Compound & Symmetry & Case & Functional & Remark & Result & observed \\
\hline
orthorhombic TaNiSi$_{2}$ & Cmcm & - & HSE06 hybrid DFT & - & energy of formation -0.35 eV per atom & - \\
AgGaS2 & P3m1 & - & GGA-PBEsol & - & shear modulus (Hill average) 25.52 GPa; Young's modulus (Hill average) 69.61 GPa; elastic constant C11 116.8 GPa; elastic constant C12 60.84 GPa; elastic constant C13 58.39 GPa & AgGaS2 (I-42d): shear modulus 19 GPa, Young's modulus 52 GPa \\
trigonal W$_{2}$Si & P$\bar{3}$1m & - & r2SCAN meta-GGA & - & density of states within about 0.2 eV of the Fermi level 0.395 states/eV per atom & - \\
rhombohedral CsRb$_{2}$Ag$_{3}$BiSb & R3m & - & GGA-PBEsol & - & shear modulus (Hill average) 9.63 GPa; Young's modulus (Hill average) 24.70 GPa; elastic constant C11 31.25 GPa; elastic constant C12 11.81 GPa; elastic constant C13 12.80 GPa & - \\
monoclinic SbS$_{2}$ & C2/m & starting from the C2 structure & PET-OMAD-S (machine-learned potential) & doubtful: it includes the strain energy of another functional's geometry & energy relative to the C2/m structure -0.15 meV/atom & - \\
monoclinic Sc$_{3}$Au$_{2}$Al$_{2}$Zn$_{2}$ & Cm & - & SevenNet-0 (machine-learned potential) & - & volume 18.3 Å³ per atom & - \\
monoclinic CoCu$_{11}$ & C2/m & - & GGA-PBEsol & - & net moment 0.11 μB per atom & - \\
orthorhombic Al$_{8}$SiCN$_{4}$S$_{2}$ & Amm2 & -3% uniaxial strain parallel to [100] & r2SCAN meta-GGA & - & volume 13.6 Å³ per atom & - \\
PbSi5CGe5 & P3m1 & - & PET-OMAD-S (machine-learned potential) & doubtful: it relaxed to a cell whose proportions differ from the given one's by over 8% & volume 20.6 Å³ per atom & - \\
GdSbSO2 & Cm & - & SevenNet-l3i5 (machine-learned potential) & - & lowest optical phonon at the zone centre (negative if imaginary) 51.90 cm⁻¹ & - \\
triclinic C$_{26}$H$_{8}$I$_{2}$F$_{14}$N$_{2}$O$_{4}$ & P$\bar{1}$ & - & rVV10 & - & bulk modulus 14 GPa & - \\
NbW5 & C2/m & - & PBEsol+DMFT & - & largest lasting moment of a d shell in the paramagnet 0.000 μB; largest instantaneous moment of a d shell 1.699 μB; mass enhancement of the quasiparticles 1.014 & - \\
ZnTl3AsSe4 & P1 & +1% biaxial strain in the (001) plane & CHGNet 0.3.0 (machine-learned potential) & doubtful: it relaxed to a cell whose proportions differ from the given one's by over 8% & energy relative to the unstrained cell 0.113 meV/atom; mean in-plane stress, positive in tension 0.037 GPa & - \\
monoclinic Sr$_{2}$VNbO$_{6}$ & C2/m & ferromagnetic & r2SCAN meta-GGA & - & net moment 0.20 μB per atom & - \\
tetragonal PbS$_{2}$ & P4/nmm & - & HSE06 hybrid DFT & - & density of states within about 0.2 eV of the Fermi level 0.455 states/eV per atom & - \\
CaCuOSe & P4/nmm & - & MS-B86bl & - & volume 20.5 Å³ per atom & - \\
tetragonal FeCo$_{2}$Ni & P4/mmm & lattice parameters set to WCo$_{2}$Ni values & GGA-PBEsol & - & longitudinal speed of sound in a polycrystal 5.589 km/s; transverse speed of sound in a polycrystal 3.027 km/s; elastic Debye temperature 448.3 K & - \\
tetragonal Fe$_{5}$PtNi$_{2}$ & I4/mmm & - & r2SCAN meta-GGA & - & density of states within about 0.2 eV of the Fermi level 0.604 states/eV per atom; spin polarisation near the Fermi level -56.07 %; largest spin moment on one atom 3.170 μB & - \\
cubic Rh$_{7}$Ag & Fm$\bar{3}$m & - & PBEsol+DMFT & - & largest lasting moment of a d shell in the paramagnet 0.189 μB; largest instantaneous moment of a d shell 1.342 μB; mass enhancement of the quasiparticles 1.270 & - \\
hexagonal HfCuPb & P6$_{3}$/mmc & - & PET-OMat-S (machine-learned potential) & without LO-TO splitting & top optical phonon 170 cm⁻¹ & - \\
AgZnAsO4 & I-4 & - & OFR2 & - & mean electron mass 0.32 electron masses & - \\
L12 LaSn3 & Pm-3m & - & DFT-LDA & - & density of states within about 0.4 eV of the Fermi level 0.586 states/eV per atom & - \\
rhombohedral CS$_{14}$ & R$\bar{3}$m & under an applied pressure of 4.5 GPa & HSE06+D3(BJ) & - & calculated band gap 3.13 eV & - \\
rhombohedral InScZnO$_{4}$ & R3m & +2% (0001) biaxial strain, out-of-plane dimension fixed & optB86b-vdW & - & mean electron mass 0.25 electron masses & - \\
GeCl4 & I-42m & at 6 GPa & rVV10 & doubtful & hole mass (harmonic mean over directions) 1.401 m_e & - \\
rhombohedral ScGeSbSe$_{4}$ & R3m & ε$_{biax}$ = -0.8% in the (0001) plane & r2SCAN+rVV10 & - & calculated smallest direct gap 0.375 eV & - \\
tetragonal ordered Ba$_{0.5}$Ca$_{0.5}$O & P4/nmm & - & PET-OMat-S (machine-learned potential) & - & lowest optical phonon at the zone centre (negative if imaginary) -52.59 cm⁻¹ & - \\
BeCu2SnSe4 & Aem2 & - & PET-OMat-S (machine-learned potential) & - & transverse speed of sound in a polycrystal 2.043 km/s; elastic Debye temperature 242.2 K & - \\
trigonal Sn$_{2}$Pt$_{3}$S$_{5}$Se$_{5}$ & P3m1 & - & HSE06+D3(BJ) & - & calculated band gap 0.78 eV & - \\
orthorhombic CsSnI$_{2}$Br & Pmmm & P21/m starting geometry & GGA-PBEsol & - & energy of formation -1.18 eV per atom & - \\
monoclinic Pt$_{4}$Ni$_{5}$ & C2/m & ferromagnetic & r2SCAN meta-GGA & - & net moment 0.63 μB per atom & - \\
antiperovskite La3InN & Pm-3m & +1.5% biaxial strain in the (001) plane & r2SCAN meta-GGA & without LO-TO splitting & top optical phonon 306 cm⁻¹ & - \\